DFT results

optB86b-vdW run on Se11F72Te (P-3, no. 147) finished: net magnetic moment = 0.00 μB/atom
DFT-HSE06 run on Pb3SnTe4 (R-3m) finished: calculated band gap = 0.89 eV
r2SCAN+rVV10 run on CaHf4Se8 (R-3m) finished: volume = 25.4 Å³/atom
DFT-PBEsol run on ZrTh31 (Pm-3m, no. 221) finished: net magnetic moment = 0.00 μB/atom